| Crystal | Symmetry | Functional | E$_{form}$ [eV atom⁻¹] |
|---|---|---|---|
| NiScLiSi | #216 | MACE-MPA-0+D3(BJ) (machine-learned potential) | -0.72 |